Computed values

r2SCAN meta-GGA gives hexagonal AlMg<sub>2</sub>NaB<sub>4</sub> (P6<sub>3</sub>/mmc, No. 194) a shear modulus of 53 GPa and a Young's modulus of 133 GPa.
r2SCAN meta-GGA gives orthorhombic InHgYS<sub>4</sub> (Imma, No. 74) an electronic permittivity by r2SCAN of 7.35.
G₀W₀@r2SCAN predicts that rhombohedral Nb<sub>2</sub>MoO<sub>14</sub>S<sub>2</sub> (R-3, No. 148) has a calculated band gap by G0W0 of 3.26 eV.
r2SCAN meta-GGA gives monoclinic ScSbF<sub>8</sub> (C2/m, No. 12) a net magnetic moment of 0.00 μB/atom.
PET-MAD corrected by r2SCAN+U, by classical dynamics gives monoclinic Bi<sub>2</sub>SrO<sub>4</sub> (C2/m, No. 12) (remark: perhaps an upper limit) a log10 of O's tracer diffusion coefficient (or its upper limit) at 1200 K with 2% of its sites empty, in dynamics under a potential corrected by DFT of -6.24 cm²/s.
r2SCAN meta-GGA gives trigonal Ta<sub>4</sub>AgS<sub>8</sub> (P3m1, No. 156) (remark: the magnetic order is undecided) a largest atomic moment of 0.23 μB, a magnetisation of 0.00 T, a size of the spin polarisation at Fermi level of 0.00 % and a lead of parallel spins over the best other order of -3 meV per magnetic atom.
r2SCAN meta-GGA gives Sr5Si2N6 (C2/m) a net magnetic moment of 0.00 μB/atom.
the study of a molecule's splitting in DFT (r2SCAN, on a path from the gas that only a learned potential relaxed) predicts that a (01-14) slab of trigonal Bi<sub>3</sub>Au<sub>2</sub>La<sub>5</sub>Sb<sub>2</sub> (P-3m1, No. 164) (remark: on (01−14)) has a barrier to splitting gaseous H2 in r2SCAN of 0 eV.
r2SCANh predicts that CaSn(SO4)3 (R3) has a net magnetic moment of 0.00 μB/atom.
r2SCAN meta-GGA gives Fe7Co11 (Cmmm) a shear modulus of 116 GPa and a Young's modulus of 291 GPa.
HSE06 hybrid DFT predicts that monoclinic SnHgCs<sub>2</sub>S<sub>4</sub> (C2/m, No. 12) has a calculated least direct gap of 2.82 eV.
r2SCAN meta-GGA predicts that triclinic TiGa<sub>5</sub>ZnN<sub>7</sub> (P1, No. 1) has a net magnetic moment of 0.00 μB/atom.
HSE06 hybrid DFT gives trigonal SnPbSb<sub>2</sub>Te<sub>2</sub> (P3m1, No. 156) a calculated least direct gap of 0.54 eV.
r2SCAN meta-GGA predicts that orthorhombic V<sub>5</sub>B<sub>6</sub> (Cmmm, No. 65) has a shear modulus of 253 GPa and a Young's modulus of 589 GPa.
r2SCAN+U gives Ba2MoO5 (Pnma) a volume of 15.3 Å³/atom.
r2SCAN meta-GGA predicts that trigonal Ta<sub>3</sub>BiO<sub>9</sub> (P-3m1, No. 164) has a formation energy of -2.71 eV/atom.